First-principles data

Formula  System  Theory  Remark  E_a,app (from the gas-phase reactant) [eV]
the reaction HCOOH* → CHOH* + O* on Mo(110) precovered with 2.7 N(CH3)2 per nm²  1.12 nm² cell  optB88-vdW//rev-vdW-DF2  the same calculation in rev-vdW-DF2 missed its lab check on clean surfaces' barriers; the barrier may be too high, as the path starts above the reactants' lowest state; any barrier to entering the layer is left out  -1.31
NH3* decomposition to NH2* and H* on the (10-15) face of ruthenium carrying 1.8 acetylacetonate groups per square nanometer  1.69 nm² cell, acac: acetylacetonate  rev-vdW-DF2  this method missed its lab check on clean surfaces' barriers; any barrier to entering the layer is left out  -0.53
reaction Rh(MeCp)(chd)* → Rh(cyclo[C(CH2)CHCHCHCH])(chd)* + H* on Rh(211) precovered with 7.9 O per nm²  1.78 nm² cell, chd: 1,3-cyclohexadiene  r2SCAN+rVV10//rev-vdW-DF2  the same calculation in rev-vdW-DF2 missed its lab check on clean surfaces' barriers; the layer rearranges into a higher form than its reference, and a lower one may exist; the slab's lower magnetic state isn't used  -1.18
reaction Ir(CH2CHCHCH2)(Cp)* → Ir(cyclo[CCHCHCHCH])(CH2CHCHCH2)* + H* on Ir(111) precovered with 1.9 (Cp) per nm²  slab cell with a surface area of 1.61 nm²  rev-vdW-DF2  this method missed its lab check on clean surfaces' barriers; the layer has a lower arrangement that the search missed; any barrier to entering the layer is left out  -0.56